Simulation summary

V₂Se₃ (Cm), (010) face, t_film = 15.5 Å by r2SCAN => magnetic moment per atom 0.8 μB per atom
Al₂V₂O₇ (C2/c), (001) face, t_film = 9.7 Å by HISS => magnetic moment per atom 0.2 μB per atom
SrIr₂O₆ (P-31m) by HSE06 => magnetic moment per atom 0.4 μB per atom
Ru₄Ni₃, (100)-oriented film, ~8 Å thick ({221} of the parent cubic lattice), outermost Ru replaced by Fe by TM => magnetic moment per atom 0.5 μB per atom
CoCr₂Se₄ (C2/m) by HSE06 => magnetic moment per atom 1.0 μB per atom
SrFeB (P4/nmm) by HSE06 => magnetic moment per atom 0.4 μB per atom
Eu2Zn4Si3Ge (Amm2) by HSE06 => magnetic moment per atom 1.4 μB per atom
MnRhAs (P6₃mc), (11-20) face, t_film = 8.1 Å by MS1 => magnetic moment per atom 1.3 μB per atom
Co3PtPd2, (100) film, about 11 Å thick (on the ordered crystal's own axes) by PBEsol => magnetic moment per atom 1.1 μB per atom
MnCoGa (I4mm), (100) face, t_film = 5.9 Å by HSE12 => magnetic moment per atom 2.0 μB per atom
Ni₅O₈ (C2/m), (100) face, t_film = 13.5 Å by HSE06 (remark: not the ground state) => magnetic moment per atom 0.3 μB per atom
Ni₆Zn₂N, (111)-oriented film, ca. 12 Å thick, in the ordered crystal's own setting, outermost Ni sites occupied by Co by r2SCAN => magnetic moment per atom 0.4 μB per atom
MnPt₂Al₄ (R-3m), (0001) face, t_film = 13.5 Å by LDA => magnetic moment per atom 0.3 μB per atom
CoAs2O6 (P-31m), (11-20) surface, 4.8 Å film by PBEsol (remark: not the ground state) => magnetic moment per atom 0.3 μB per atom
La2Fe2O3S2 (I4/mmm), (100) surface, 3.9 Å film by PBEsol => magnetic moment per atom 0.9 μB per atom
IrNi₃ (P4/mmm), (110) face, t_film = 7.3 Å by HISS (remark: doubtful: the cells may be in different spin or electronic states, so their differences needn't come from the stated change) => magnetic moment per atom 1.0 μB per atom
NpAs (Fm-3m), (001) surface, 14.3 Å film by r2SCAN (remark: doubtful: the cell isn't fully relaxed) => magnetic moment per atom 2.0 μB per atom
Pt₈Al, (100)-oriented film, ~8 Å thick ({110} of the parent cubic lattice), outermost Pt replaced by Ni by PBEsol => magnetic moment per atom 0.3 μB per atom
nickel molybdate (Cmcm), (110) face, t_film = 14.1 Å by HISS => magnetic moment per atom 0.3 μB per atom
Fe₂Ir₅Ni₂ (C2/m), (110) face, t_film = 10.6 Å by HSE06 (remark: not the ground state) => magnetic moment per atom 1.2 μB per atom
CrMnCoSi (F-43m), (110) face, t_film = 5.9 Å by PBEsol (remark: doubtful) => magnetic moment per atom 0.3 μB per atom
iron dititanate (Cmcm), (001) face, t_film = 20.0 Å by PBEsol => magnetic moment per atom 0.5 μB per atom
TbNi₂P₂ (I4/mmm), (100) face, t_film = 3.8 Å by PBEsol => magnetic moment per atom 1.2 μB per atom
BaVRuO₆ (P312) by PBEsol (remark: not the ground state) => magnetic moment per atom 0.3 μB per atom